Simulation summary

formula  space group  system  functional  ionization potential [eV]
AgInAl2As2S2  P-4m2  (001) surface  r2SCAN+rVV10  5.52